According to r2SCAN, Ag1 Ga8 Zn2 in C2/m, monoclinic has an absorptive part of the interband relative permittivity at 3 eV of 14 and an absorptive part of the interband relative permittivity at 5 eV of 3.0. According to r²SCAN+rVV10, C12H8CuIN2 in P-1, triclinic has an effective mass of electrons of 3.10 m_e. According to r2SCAN, SnGe4Se5 in C2/m has a per-atom electron population of the occupied Sn(5s) states of 1.9, a centre of gravity of the occupied Sn 5s states with respect to the Fermi energy of -6.52 eV, a per-atom electron population of the occupied Sn(5p) states of 1.8, a per-atom electron population of the occupied Ge(4s) states of 1.9, a centre of gravity of the occupied Ge 4s states with respect to the Fermi energy of -7.72 eV and a per-atom electron population of the occupied Ge(4p) states of 1.9. At the r²SCAN+rVV10 level, Sb1 Se7 Sn5 in Cmcm, orthorhombic shows a Sn 5s partial density of states at the Fermi level per eV per Sn atom of 0.24, a Sn 5p partial density of states at the Fermi level per eV per Sn atom of 0.12, a Sb 5s partial density of states at the Fermi level per eV per Sb atom of 0.022, a Sb 5p partial density of states at the Fermi level per eV per Sb atom of 0.23 and a Se 4p partial density of states at the Fermi level per eV per Se atom of 0.35.